Ti (space group P6₃/mmc), Cᵢ diffusion
functional: PBEsol on rescaled r2SCAN geometries
remark: the same calculation in r2SCAN missed its lab check on diffusivities
migration barrier for diffusion within the (001) plane (without zero-point energy): 1.74 eV
migration barrier for diffusion within the (001) plane (with zero-point energy from r2SCAN): 1.70 eV

Ru (space group P63/mmc), Br migration by the interstitial mechanism
functional: RPBE on rescaled r2SCAN geometries
remark: not checked against measurements; the small cell strains the interstitial, raising its energy; the small cell strains the saddle, raising its energy
migration barrier for diffusion within the (001) plane (without zero-point energy): 0.60 eV
migration barrier for diffusion within the (001) plane (with zero-point energy from r2SCAN): 0.59 eV

Ta₂N (space group P3̄1m), Clᵢ diffusion, at rest Cl takes a site of N and pushes that atom out
functional: PBEsol on rescaled r2SCAN geometries
remark: not checked against measurements; the lowest interstitial has a host atom off its site, which may take a high barrier to reach; the small cell strains the saddle, raising its energy; reaching this path from the most stable site may cost more
migration barrier for diffusion within the (001) plane (without zero-point energy): 0.73 eV
migration barrier for diffusion within the (001) plane (with zero-point energy from r2SCAN): 0.72 eV

Co (space group P63/mmc), B migration by the interstitial mechanism, ferromagnetic
functional: r2SCAN on rescaled RPBE geometries
remark: the same calculation in RPBE missed its lab check on diffusivities; this functional tends to overestimate metals' moments
migration barrier for diffusion within the (001) plane (without zero-point energy): 0.85 eV
migration barrier for diffusion within the (001) plane (with zero-point energy from RPBE): 0.81 eV